DFT results

compound	symmetry	method	mean electron effective mass [electron masses]
V5FeO12	P1	r2SCAN+U	5.30